DFT results

wurtzite indium(III) nitride in P6_3mc, hexagonal, (10-10) facet, t_film = 12.3 Å by PBEsol => ionisation energy 5.2 eV
CrSBr in Pmmn, sheet, 2 layers by HSE06 => ionisation energy 6.9 eV
ordered Hg0.5Zn0.5S0.5Se0.5 in R3m, rhombohedral, (11-20) facet, t_film = 6.1 Å by PBE => ionisation energy 5.7 eV
InOCl (indium oxide chloride) in Pmmn, orthorhombic, 2D slab, 1L by PBE+D3(BJ) => ionisation energy 7.7 eV
Ga2TeSe in Cm, sheet, 2 layers by HSE06@PBE (remark: doubtful) => ionisation energy 5.6 eV
wurtzite cuprous chloride in P6_3mc, hexagonal, (10-10) facet, t_film = 10.0 Å by PBE => ionisation energy 5.4 eV
ordered Cd0.5Hg0.5Br2 in C2/m, monoclinic, 2D slab, 1L by HSE06@PBE => ionisation energy 7.8 eV
Ge2Sc2Se5 in P-3m1, trigonal, 2D slab, 2 ML by rev-vdW-DF2 => ionisation energy 6.0 eV